Ti4CuGaN2 (P-6m2), neutral vacancy on the Ti sublattice (site 1 of 2), 32-atom cell, from the pure elements / PET-OMat-S (machine-learned potential) / formation energy E_f: 3.39 eV